## elpasolite-type K₂LiFeF₆ [Fm3̄m, #225], neutral antisite lithium on the iron sublattice (Li(Fe)), 40-site supercell
r²SCAN+rVV10 results
net spin magnetization integrated over the cell: 13 μ_B
largest on-site spin moment: 3.659 μ_B

## Mg₂Cd₂SeTe₃ [C2, #5], arsenic at the tellurium position (As(Te)) (site 2 of 3), site fraction 1/12
r²SCAN+D3(BJ)-ATM results
net spin magnetization integrated over the cell: 1 μ_B
largest on-site spin moment: 0.365 μ_B

## Sb2Se2Te [R3m], Fe substituting for Sb (next to 3 Se and 3 Te), 1 in 14
r²SCAN+rVV10 results
net spin magnetization integrated over the cell: 5 μ_B
largest on-site spin moment: 3.701 μ_B

## BeAl₂Te₄ [I4̄, #82], neutral missing aluminum atom (v(Al)) (site 2 of 2), 35-site supercell
DFT-PBEsol results
net spin magnetization integrated over the cell: 1 μ_B
largest on-site spin moment: 0.101 μ_B

## KAuBr₆ [P1̄, #2], neutral missing potassium atom (v(K)), 32-site supercell
DFT-r2SCAN results
remark: doubtful: the moment doesn't fit the electron count, so bands are partly filled on this k-mesh
net spin magnetization integrated over the cell: 0.726 μ_B
largest on-site spin moment: 0.038 μ_B

## HfO2 [P42/nmc], Fe substituting for Hf, 25% Fe
MVS results
net spin magnetization integrated over the cell: 3.999 μ_B
largest on-site spin moment: 3.476 μ_B

## KNbO₃ [Pm, #6], rhodium at the niobium position (Rh(Nb)), site fraction 1/6
DFT-r2SCAN results
net spin magnetization integrated over the cell: 2 μ_B
largest on-site spin moment: 0.864 μ_B

## CaAsN [P21/m], neutral As vacancy, 48-atom cell
r²SCAN+D3(BJ) results
remark: doubtful: the moment doesn't fit the electron count, so bands are partly filled on this k-mesh
net spin magnetization integrated over the cell: 1.167 μ_B
largest on-site spin moment: 0.539 μ_B

## Cd3AsCl2Br [Pm], S substituting for Cl (2-fold site), 1 in 8
DFT (LDA) results
remark: doubtful
net spin magnetization integrated over the cell: 0.000 μ_B
largest on-site spin moment: 0.000 μ_B

## Mg₂Ga₁₀B₃N₃P₁₂ [Cm, #8], far configuration
r²SCAN+D4 results
remark: doubtful
net spin magnetization integrated over the cell: 0.498 μ_B
largest on-site spin moment: 0.058 μ_B

## wurtzite GaAs [P63mc], Ni substituting for Ga, 1 in 18
DFT-r2SCAN results
remark: doubtful: the moment doesn't fit the electron count, so bands are partly filled on this k-mesh
net spin magnetization integrated over the cell: 1.5 μ_B
largest on-site spin moment: 0.928 μ_B

## In₄Al₂PAs₅ [P3m1, #156], neutral missing arsenic atom (v(As)) (site 2 of 5), 36-site supercell
SCAN0 results
remark: doubtful
net spin magnetization integrated over the cell: 1 μ_B

## BaThP2O8 [C2/c], neutral P vacancy, 48-atom cell
DFT-PBEsol results
remark: doubtful: the cell isn't fully relaxed
net spin magnetization integrated over the cell: 1 μ_B
largest on-site spin moment: 0.273 μ_B

## Fe₂P₂O₇ [P2₁/c, #14], neutral interstitial copper (Cuᵢ), 44-site supercell
r²SCAN+rVV10 results
net spin magnetization integrated over the cell: 31 μ_B
largest on-site spin moment: 3.552 μ_B

## KNaCu₂Te₂ [P3̄m1, #164], antimony at the tellurium position (Sb(Te)), site fraction 1/8
r²SCAN+rVV10 results
remark: doubtful
net spin magnetization integrated over the cell: 0.413 μ_B
largest on-site spin moment: 0.031 μ_B

## CsLaSTe [R3m, #160], neutral missing tellurium atom (v(Te)), 28-site supercell
DFT-PBEsol results
remark: doubtful: the moment doesn't fit the electron count, so bands are partly filled on this k-mesh
net spin magnetization integrated over the cell: 1.386 μ_B
largest on-site spin moment: 0.069 μ_B

## CdIn2GeO6 [R3], neutral In vacancy (site 1 of 2), 40-atom cell
DFT-PBEsol results
net spin magnetization integrated over the cell: 2.999 μ_B
largest on-site spin moment: 0.404 μ_B

## Ca₃MgO₄ [Pmmm, #47], neutral missing magnesium atom (v(Mg)), 32-site supercell
DFT-r2SCAN results
net spin magnetization integrated over the cell: 1.978 μ_B
largest on-site spin moment: 0.296 μ_B

## BiInSb₂Te₆, arsenic at the tellurium position (As(Te)) (next to 1 In and 2 Sb) in a sheet, site fraction 1/12
HLE17 results
remark: doubtful
net spin magnetization integrated over the cell: 1 μ_B

## LiCa4B3N6 [Im-3m], Sb substituting for Ca, 12.5% Sb
DFT-r2SCAN results
remark: doubtful
net spin magnetization integrated over the cell: 0.999 μ_B
largest on-site spin moment: 0.205 μ_B

## LiNbO3-type LiTaO₃, tellurium at the tantalum position (Te(Ta)), 7.14% Te substitution
DFT-r2SCAN results
net spin magnetization integrated over the cell: 1 μ_B
largest on-site spin moment: 0.166 μ_B

## RbAgO₂ [Cmcm, #63], chlorine at the oxygen position (Cl(O)), site fraction 1/16
DFT-r2SCAN results
net spin magnetization integrated over the cell: 1 μ_B
largest on-site spin moment: 0.363 μ_B

## MgZn₅S₅Te [P3m1, #156], neutral missing zinc atom (v(Zn)) (site 2 of 5), 48-site supercell
DFT-PBEsol results
remark: doubtful
net spin magnetization integrated over the cell: 0.222 μ_B
largest on-site spin moment: 0.086 μ_B

## SrPuO₄ [R3̄m, #166], neutral antisite plutonium on the strontium sublattice (Pu(Sr)), 24-site supercell
DFT-r2SCAN results
net spin magnetization integrated over the cell: 14 μ_B
largest on-site spin moment: 3.420 μ_B

## KLiMnCl₆ [P312, #149], neutral interstitial oxygen (Oᵢ), 27-site supercell
r²SCAN+rVV10 results
net spin magnetization integrated over the cell: 11 μ_B
largest on-site spin moment: 2.983 μ_B

## ScGe2TaO8 [I-4], neutral Ge vacancy (site 2 of 2), 24-atom cell
DFT-PBEsol results
net spin magnetization integrated over the cell: 4 μ_B
largest on-site spin moment: 0.637 μ_B

## beta-cristobalite SiO2 [I-42d], Bi substituting for Si, 12.5% Bi
MGGAC results
net spin magnetization integrated over the cell: 1.001 μ_B
largest on-site spin moment: 0.182 μ_B

## AgPb₂ClBr₄ [C2/m, #12], bismuth at the lead position (Bi(Pb)), site fraction 1/6
vdW-DF-cx results
net spin magnetization integrated over the cell: 0.999 μ_B
largest on-site spin moment: 0.558 μ_B

## BaZrAs₂O₈ [C2/m, #12], germanium at the arsenic position (Ge(As)), site fraction 1/8
DFT-PBEsol results
net spin magnetization integrated over the cell: 1 μ_B
largest on-site spin moment: 0.495 μ_B

## Sc₃In₂GaN₆ [Pm, #6], cadmium at the scandium position (Cd(Sc)) (site 3 of 3), site fraction 1/12
DFT-PBEsol results
remark: doubtful: it relaxed to a cell whose proportions differ from the given one's by over 8%
net spin magnetization integrated over the cell: 0.093 μ_B
largest on-site spin moment: 0.014 μ_B

## Na₂PbMnBr₆ [R3, #146], neutral antisite lead on the bromine sublattice (Pb(Br)) (site 2 of 2), 30-site supercell
DFT-PBEsol results
net spin magnetization integrated over the cell: 14 μ_B
largest on-site spin moment: 4.435 μ_B

## MgCd₄Te₅ [R3m, #160], antimony at the tellurium position (Sb(Te)) (site 4 of 5), site fraction 1/20
DFT-PBEsol results
remark: doubtful: the moment doesn't fit the electron count, so bands are partly filled on this k-mesh
net spin magnetization integrated over the cell: 0.555 μ_B
largest on-site spin moment: 0.126 μ_B